ωB97M-V/SMD//B3LYP-D4 gives the aqueous OH⁻ cleavage transition state of the Hf-O bond in the Hf(OH)3-OHf(OH)3 cluster model of HfO2 (6 further explicit waters, etchant at 1 mol/L, hydrolysis; at this point: Hf-O breaks) a Wiberg index of the scissile Hf–O bond to the leaving group of 0.10, an IAO net charge q(Hf) of the central atom of 1.71 e and an IAO charge on the leaving O of -0.85 e.
ωB97M-V/SMD//B3LYP-D4 predicts that HfF3-OHf(OH)3 (HfO2 cluster model) + F⁻ at TS1 of aqueous Hf-O bond cleavage (3 further explicit waters, etchant at 1 mol/L, a path on which the metal first binds the new group; at this point: Hf-F forms) has a Wiberg index of the scissile Hf–O bond to the leaving group of 0.53, an IAO net charge q(Hf) of the central atom of 1.90 e, an IAO charge on the leaving O of -0.82 e and a WBI of the forming Hf–F bond of 0.05.